Simulation summary

Crystal	Symmetry	Method	Quadrupole coupling size (Ir) [MHz]	Highest NQR line (Ir) [MHz]
Sr4Ir6O19	I23	r2SCAN	395	198